Co (P6$_{3}$/mmc), shear plane (11$\bar{2}$2), shear direction [11$\bar{2}$$\bar{3}$], remaining stresses zero; PBEsol; total magnetic moment per 2-atom cell at 11.2% shear strain 3.16 μB; total magnetic moment per 2-atom cell at 12.2% shear strain 3.17 μB; total magnetic moment per 2-atom cell at 14% shear strain 3.2 μB